When a B–F defect pair (B_{Si}–F_{O}) in low quartz (SiO2) (charge -1, spin 1/2, about C1 symmetry, nucleus: O with 2 Si at 1.61 Å, 3.91 Å from the atom with the most spin) is calculated with DD-PBE0 on HSE06 geometries (remark: this charge is never the stable one), the isotropic ¹⁷O hyperfine coupling a is -4.00 MHz, the axial ¹⁷O hyperfine coupling b (A∥ = a + 2b) is -0.61 MHz, the quadrupole coupling eQVzz/h of ¹⁷O is -5.43 MHz and the net spin on the atom (in its Voronoi cell) is 0.003 electrons.